First-principles data

SnGe4Si (Cm), (010) surface, 8.2 Å film, hydrogen-capped by r2SCAN+D3(BJ) => electron affinity 3.27 eV